First-principles data

Ba₂AsNbO₆ in P4/mmm, fixed Ba₂SbNbO₆ cell / DFT (PBE) / density of states within about 0.2 eV of the Fermi level: 0.061 states/eV per atom
Ba₂BiNbO₆ (barium bismuth niobium oxide) in P4/mmm, at a pressure of 7.5 GPa / revTPSS / density of states within about 0.2 eV of the Fermi level: 0.139 states/eV per atom
SrNi₂As₂ (strontium nickel arsenide) in I4/mmm, under biaxial strain of +2.4% in the (001) plane / r2SCAN meta-GGA / density of states within about 0.2 eV of the Fermi level: 0.529 states/eV per atom
intermetallic PdNiZn₂ in Pmmm, shear strain of +2.4% between the [100] and [001] directions / r2SCAN meta-GGA / density of states within about 0.2 eV of the Fermi level: 0.269 states/eV per atom / mean Fermi velocity: 8.099 10⁵ m/s / energy relative to the unstrained cell: 1.364 meV/atom / shear stress: 1.541 GPa
Co₂RuSi (cobalt ruthenium silicide) in Fm3̄m, fixed Co₂FeSi cell / RPBE / density of states within about 0.2 eV of the Fermi level: 1.165 states/eV per atom / mean Fermi velocity: 2.492 10⁵ m/s / spin polarisation near the Fermi level: -51.54 % / largest spin moment on one atom: 1.353 μB
WSbI in P-6m2 / rev-vdW-DF2 / density of states within about 0.2 eV of the Fermi level: 0.923 states/eV per atom
Ta in Fm3̄m / DFT (PBEsol) / density of states within about 0.2 eV of the Fermi level: 1.205 states/eV per atom / mean Fermi velocity: 5.737 10⁵ m/s
CdWMoO₆ (cadmium tungsten molybdenum oxide), sheet / r2SCAN+rVV10 / density of states within about 0.2 eV of the Fermi level: 0.334 states/eV per atom